DFT results

crystal & symmetry & theory & E_form [eV atom⁻¹] \\
\hline
Ti2CGe MAX phase & P63/mmc & PBEsol & -0.91 \\
Ti₃BPb & Pm3̄m & PBEsol & -0.38 \\
RhCuAl₄ & I422 & optB88-vdW & -0.44 \\
Ba₄SeO₃ & Pm3̄m & PBE & -2.16 \\